First-principles data

r²SCAN gives a (101)-oriented V8Ni surface (space group I4/mmm) (spin-restricted) a surface energy of 2.88 J/m². G0W0 with the Bethe-Salpeter equation (from r2SCAN) gives Li3BN2 (space group P42/mnm) an energy of the lowest direct exciton by G0W0 and the Bethe-Salpeter equation of 5.48 eV and a calculated binding energy of the exciton that the optical gap counts of 0.73 eV. HSE gives Y6Pt2C (space group P21/c) (remark: without scattering by electrons; metallic, and in good metals electrons carry most of the heat; the lattice part leaves out scattering by electrons, so may be too high) a lattice thermal conductivity along a at 300 K by the Boltzmann equation in HSE06 of 1.20 W/(m K), a lattice thermal conductivity along b at 300 K by the Boltzmann equation in HSE06 of 1.18 W/(m K), a lattice thermal conductivity along c at 300 K by the Boltzmann equation in HSE06 of 1.01 W/(m K), a mean lattice thermal conductivity with one isotope of each element at 300 K by the Boltzmann equation in HSE06 of 1.14 W/(m K) and a lattice thermal conductivity in its best direction at 300 K by the Boltzmann equation in HSE06 of 1.23 W/(m K). r2SCAN+rVV10 gives ScMgSbTe (space group P63mc) a density of 5.09 g/cm³, an energy above competing phases of 77 meV/atom and a cohesive energy of 3.84 eV/atom. HSE gives Li4TiO4 (space group Cmcm) a lattice thermal conductivity along a at 300 K by the Boltzmann equation in HSE06 of 8.38 W/(m K), a lattice thermal conductivity along b at 300 K by the Boltzmann equation in HSE06 of 7.53 W/(m K), a lattice thermal conductivity along c at 300 K by the Boltzmann equation in HSE06 of 10.75 W/(m K), a free path beyond which half of the heat is carried at 300 K by the Boltzmann equation in HSE06 of 24.6 nm, a mean lattice thermal conductivity with one isotope of each element at 300 K by the Boltzmann equation in HSE06 of 8.97 W/(m K) and a share of the heat-carrying phonons' scattering that is by four-phonon collisions at 300 K by the Boltzmann equation in HSE06 of 9.0 %. optB86b-vdW predicts that La5Se7 (space group C2/m) has a volume of 29.7 Å³ per atom. r2SCAN+rVV10 predicts that NiV2Se4 (space group C2/m) has a magnetic moment of 0.00 μB per atom. When CdSe (P63mc) is measured, the band gap is 1.7 eV (300 K). HSE gives wurtzite CdSe (space group P63mc) a calculated least direct gap of 1.54 eV. r²SCAN gives Ba4GaSn3 (space group Pmm2) a shear modulus of 18 GPa and a Young's modulus of 45 GPa. anisotropic Eliashberg theory in r2SCAN predicts that Sc3ZrN3 (space group C2/m) (spin-orbit: if heavy) has a superconducting temperature by anisotropic Eliashberg theory in r2SCAN, with any correction for spin-orbit coupling of 0.3 K. r²SCAN gives a (110)-oriented tetragonal TlSe surface (space group I4/mcm) a surface energy of 0.17 J/m². r2SCAN+rVV10 predicts that Mg2Zr5O12 (space group P-1) has a highest vibration at Γ, without the longitudinal shift of 752 cm⁻¹, a strongest Raman line between 700 and 1400 cm⁻¹ of 752 cm⁻¹, a scattering efficiency of the strongest Raman line between 700 and 1400 cm⁻¹ of 9.8 10⁻⁹ per cm and steradian, a share of the strongest Raman line between 700 and 1400 cm⁻¹ in the spectrum's area of 2 % and a scattering efficiency of all the Raman lines between 700 and 1400 cm⁻¹, longitudinal ones aside of 15.9 10⁻⁹ per cm and steradian.